{"formula": "Ni12AlAs3", "sg": "P4/mmm, tetragonal", "xc": "r2SCAN", "unscreened intraband plasma energy [eV]": 2.65, "smallest principal Drude plasma energy ħω_p [eV]": 2.00, "lowest-energy plasmon [eV]": 18.77, "plasmonic FOM (−Re ε/Im ε) at 633 nm": 0.57, "solar absorptance at zero transmittance [%]": 36, "visible light transmittance of a 10 nm film [%]": 21}